Computed values

r²SCAN on HSE06 geometries run on zincblende silicon carbide, Vac_Si–Vac_C center, 3C polytype, charge -1, spin 1/2, about Cs symmetry, nucleus: C with 4 Si at 1.88 to 1.91 Å, 2.94 Å from the atom with the most spin, mean of 2 alike (remark: in a test radical the isotropic part was over 25% off the all-electron value) finished: isotropic ¹³C hyperfine coupling constant = 18.2 MHz, ¹³C anisotropic hyperfine parameter b (A∥ = a + 2b) = 3.83 MHz